the reaction Ta(NH3)F4* → Ta(NH3)F3* + F* on N-terminated ε-TaN(10-11) by harmonic transition-state theory on RPBE//rev-vdW-DF2 (remark: the barrier may be too low, as DFT didn't follow the whole path) => log10(k_1/s⁻¹), forward step, T = 200 °C 12.0, log10(k_1/s⁻¹), forward step, T = 300 °C 12.2, log10(k_1/s⁻¹), forward step, T = 400 °C 12.3, log₁₀(k_−1/s⁻¹), reverse step, per site with θ = 1 for each reacting adsorbate, T = 300 °C 7.9